Computed values

HSE06 on r2SCAN geometries predicts that an O atom (bonded to 4 In at 2.17 to 2.23 Å) in amorphous In-Zn mixed oxide with a molar In-to-Zn ratio of 2:1 (defect-free, melt-quenched sample 3) (remark: such values missed their lab check; a learned potential made the glass; the sign means little, as η is near 1) has a nuclear quadrupole coupling constant C_Q of ¹⁷O of -2.33 MHz.